Calculated properties

[vdW-DF2] SrClI (C2/m, no. 12) (remark: doubtful): directionally averaged hole effective mass (harmonic mean) = 1.958 m_0
[PBEsol] CdAl4Sb4Se (R3m, no. 160): directionally averaged hole effective mass (harmonic mean) = 0.187 m_0
[PBEsol] Zr3HfO8 (Pmm2, no. 25) (remark: doubtful): directionally averaged hole effective mass (harmonic mean) = 1.728 m_0
[r2SCAN+D3(BJ)] Ge2H6O2S (Cmcm), -0.75% uniaxial strain along [010] (remark: doubtful): directionally averaged hole effective mass (harmonic mean) = 1.442 m_0
[vdW-DF2] BaSrSnO4 (Cmcm, no. 63) (remark: doubtful): directionally averaged hole effective mass (harmonic mean) = 1.472 m_0
[PBEsol] BaMoO4 (I41/amd) (remark: doubtful): directionally averaged hole effective mass (harmonic mean) = 2.537 m_0
[r2SCAN] SrScAgTe3 (C2/m, no. 12): directionally averaged hole effective mass (harmonic mean) = 0.310 m_0, polycrystalline shear modulus in the Voigt-Reuss-Hill approximation = 21.65 GPa, polycrystalline Young's modulus (Hill) = 55.87 GPa, ΔE (vs. P21/m phase) = 47.69 meV per atom, ν_VRH = 0.290
[LDA] Ca2HfO4 (I4/mmm, no. 139): directionally averaged hole effective mass (harmonic mean) = 1.341 m_0
[HSE06+D3] C16H4F6P2O2 (P-1, no. 2) (remark: doubtful: two programs disagree under rVV10): directionally averaged hole effective mass (harmonic mean) = 2.536 m_0
[rev-vdW-DF2] In7GaSe4S4 (P3m1, no. 156), -0.75% uniaxial strain along [0001]: directionally averaged hole effective mass (harmonic mean) = 0.170 m_0, total energy per atom referenced to zero strain = 0.193 meV per atom, σ (uniaxial, tension positive) = -0.254 GPa
[HSE06+D3(BJ)] XeC2O4F2 (C2/m, no. 12) (remark: doubtful): directionally averaged hole effective mass (harmonic mean) = 4.670 m_0
[PBEsol] MgBeCd2Te4 (P3m1), on the lattice of MgBeZn2Te4: directionally averaged hole effective mass (harmonic mean) = 0.332 m_0
[PBEsol] Sr2TeSeV4O16 (C2/m, no. 12), +1.5% uniaxial strain along [100] (remark: doubtful): directionally averaged hole effective mass (harmonic mean) = 3.205 m_0
[r2SCAN] CaNb2Se6 (C2/m): directionally averaged hole effective mass (harmonic mean) = 0.460 m_0, polycrystalline shear modulus in the Voigt-Reuss-Hill approximation = 16.54 GPa, polycrystalline Young's modulus (Hill) = 43.48 GPa, ν_VRH = 0.314, v_L (polycrystal) = 3.649 km/s
[PBEsol] Ba3Be3As2PH3 (R3, no. 146), +2.4% biaxial strain in the (10-10) plane, other dimensions held (remark: doubtful: two programs disagree under PBEsol): directionally averaged hole effective mass (harmonic mean) = 0.940 m_0, total energy per atom referenced to zero strain = 7.977 meV per atom
[r2SCAN] Cu2Sc4AsPSe4 (C222): directionally averaged hole effective mass (harmonic mean) = 1.047 m_0
[rVV10] C8H2I4O4 (C2/m, no. 12): directionally averaged hole effective mass (harmonic mean) = 1.339 m_0, polycrystalline shear modulus in the Voigt-Reuss-Hill approximation = 5.92 GPa, polycrystalline Young's modulus (Hill) = 15.56 GPa, ν_VRH = 0.313
[rVV10] C6H8O4 (P1, no. 1), at 1 GPa: directionally averaged hole effective mass (harmonic mean) = 4.264 m_0
[r2SCAN] BaSiS3 (C2/m, no. 12), on the lattice of BaSiSe3: directionally averaged hole effective mass (harmonic mean) = 1.781 m_0
[LDA] C9H7N3OS (P-1) (remark: doubtful): directionally averaged hole effective mass (harmonic mean) = 4.758 m_0
[r2SCAN] SrTlAlSe4 (P4/nbm): directionally averaged hole effective mass (harmonic mean) = 1.032 m_0
[PBEsol] Mg2Zn2S2TeSe (Pm, no. 6): directionally averaged hole effective mass (harmonic mean) = 0.442 m_0, median photon energy of the optical transitions = 5.497 eV
[rVV10] C10H18Br2N4S2Sn (P-1, no. 2), +2.4% uniaxial strain along [010], other dimensions held (remark: doubtful: the cells may differ in a second way, such as a distortion that only some of them made, so their differences needn't come from the stated change): directionally averaged hole effective mass (harmonic mean) = 4.321 m_0, total energy per atom referenced to zero strain = 0.158 meV per atom
[BEEF-vdW] NaIn3As2S2 (P-4m2) (remark: doubtful: the gap is so narrow that the bands may be inverted): directionally averaged hole effective mass (harmonic mean) = 0.109 m_0
[r2SCAN] Mg2AgAlS4 (Ama2, no. 40): directionally averaged hole effective mass (harmonic mean) = 0.821 m_0, ΔE relative to the I-42m configuration = 38.07 meV per atom
[r2SCAN] Sr2MgSe3 (P-3m1): directionally averaged hole effective mass (harmonic mean) = 0.444 m_0, polycrystalline shear modulus in the Voigt-Reuss-Hill approximation = 28.53 GPa, polycrystalline Young's modulus (Hill) = 72.04 GPa, elastic stiffness c11 = 82.33 GPa, elastic stiffness c12 = 35.08 GPa
[LDA] LaF3 (lanthanum(III) fluoride) (Pmmn, no. 59) (remark: doubtful): directionally averaged hole effective mass (harmonic mean) = 2.069 m_0
[rVV10] C12H10Br2ZnN2O4 (P-1), on the lattice of C12H10Cl2ZnN2O4: directionally averaged hole effective mass (harmonic mean) = 0.911 m_0
[r2SCAN] β-Y2NCl3, +2.4% uniaxial strain along [010], other dimensions held: directionally averaged hole effective mass (harmonic mean) = 2.647 m_0, total energy per atom referenced to zero strain = 3.608 meV per atom, σ (uniaxial, tension positive) = 2.239 GPa
[r2SCAN+rVV10] BiCrI6 (C2, no. 5) (remark: doubtful): directionally averaged hole effective mass (harmonic mean) = 1.555 m_0
[mBJ] Sn3GeO8 (C222, no. 21) (remark: doubtful): directionally averaged hole effective mass (harmonic mean) = 3.735 m_0
[r2SCAN] MgCdZnPbS4 (I-4, no. 82): directionally averaged hole effective mass (harmonic mean) = 0.895 m_0